DFT results

amorphous InGaZnO4 (cooled at 270 K/ps), Zn atom (bonded to 3 O and 1 H; to 4 O without the defect; 1.72 Å from the defect) at an O vacancy holding one H (charge -1; as H on metal; the missing O was bonded to 2 In and 2 Zn; nearest metals Zn at 1.7 Å, Zn at 1.9 Å, In at 2.7 Å, In at 2.7 Å and Ga at 3.2 Å)
functional: r²SCAN
remark: such values missed their lab check; a learned potential made the glass; metals trap two of the electrons, and in HSE06 such forms are almost never as stable as charge +1; includes a lasting rearrangement of the glass
⁶⁷Zn C_Q: 28.2 MHz
ηQ: 0.42